With r2SCAN+rVV10, we obtain for an antiparallel bilayer of H-WTe2 on ZrS2 with its upper layer shifted 7/12 of the cell's long diagonal from AbC CbC stacking (sites lettered from the bottom, anions in capitals, strained to a common lattice, AbC AcA is at 1/3) (remark: not checked against measurements; rough, as the gap is nearly or fully closed) an energy relative to AbC AcA stacking of 31.55 meV per unit cell, an interlayer spacing between the facing atomic planes of 3.406 Å and an electrostatic potential step (vacuum above minus below) of 446.7 mV.